## AuAgPd$_2$ [P2/m, #10]
GGA-PBEsol results
bulk elastic modulus: 175 GPa

## AuMgSr$_2$ [Amm2, #38]
PET-OMat-S (machine-learned potential) results
bulk elastic modulus: 23 GPa